DFT results

otherwise H-saturated Ge(001)(2×1), reaction Si3H8(g) → Si2H5* + SiH3* (dissociative adsorption) at the two atoms of one dimer (bare Ge and bare Ge), surface cell area 2.56 nm²; RPBE//r²SCAN+rVV10 (remark: r2SCAN+rVV10 missed its lab check on barriers; one fragment hasn't reached its own site; other bonds change too); activation energy for the back reaction 0.17 eV
a Si dangling bond (backed by two C and one N) near the interface of nitrided SiO2 on 4H-SiC(11-20), 0.6 Å into the 4H-SiC from interface 1, total charge 0, reaction: Si• + H2O → Si-OH + H; RPBE (remark: one path at one site in one model; an end point may not be fully relaxed; more than one step, with one saddle converged; the path dips below its end; not checked against measurements); barrier height for the reverse reaction 0.73 eV
otherwise clean silicon (001)-(2×1) surface, reaction H* + H* → H2(g) (recombinative desorption) at facing atoms of two dimer rows (Si-H and Ge-H), surface cell area 2.36 nm²; HSE06-D3(BJ)//r²SCAN+rVV10 (remark: r2SCAN+rVV10 missed its lab check on barriers; a bare dimer is flat rather than buckled in some state; a spin crossing wasn't calculated; a state with two lone dangling bonds may have a lower, spin-polarized form; its electronic state is in doubt); ΔE‡_rev (adsorbed products) 0.46 eV
silicon dangling bond back-bonded to three silicon atoms near the interface of SiO2 with Si(001) (model #3), 0.8 Å into the Si from interface 2, total charge 0, reaction: Si• + H2 → Si-H + H; LC-ωPBE (remark: one path at one site in one model; the end is hardly a minimum; the same calculation in HSE06 missed its lab check); barrier height for the reverse reaction 0.04 eV; ΔE_rxn 0.94 eV